Simulation summary

With r2SCAN, we obtain for La2Ir3CuGa4 (P-4m2, no. 115) an unscreened Drude ħω_p of 4.09 eV, a minimum Drude plasma frequency over polarization directions of 2.60 eV, an energy of the lowest plasmon mode of 13.99 eV, a localised surface plasmon Q factor (−ε1/ε2) for 633 nm light of 0.01, a solar absorptance at zero transmittance of 39 % and a T_vis of a 10 nm film of 24 %.
With r2SCAN, we obtain for Hf3Au4Si2 (P-62m, no. 189) an unscreened Drude ħω_p of 2.53 eV, a minimum Drude plasma frequency over polarization directions of 2.43 eV, an energy of the lowest plasmon mode of 13.95 eV, a solar absorptance at zero transmittance of 49 %, a T_vis of a 10 nm film of 21 % and an energy width ΔE of the hyperbolic window of 0.00 eV.
Calculations on Sc2Ni9Cu (P4/mmm) with r2SCAN yield an unscreened Drude ħω_p of 3.70 eV, a minimum Drude plasma frequency over polarization directions of 2.62 eV, an energy of the lowest plasmon mode of 10.86 eV, a localised surface plasmon Q factor (−ε1/ε2) for 633 nm light of 0.27, a solar absorptance at zero transmittance of 38 % and a T_vis of a 10 nm film of 20 %.
With r2SCAN, we obtain for Y3AlSi3 (Cmcm, no. 63) an unscreened Drude ħω_p of 3.00 eV, a minimum Drude plasma frequency over polarization directions of 2.65 eV, an energy of the lowest plasmon mode of 15.18 eV, a solar absorptance at zero transmittance of 50 %, a T_vis of a 10 nm film of 27 % and an energy width ΔE of the hyperbolic window of 0.00 eV.